DFT results

In3Te4 (R-3m), +0.75% uniaxial strain along [1-100] by r2SCAN+D3(BJ) -> lowest optical phonon at the zone centre (negative if imaginary) 15.04 cm⁻¹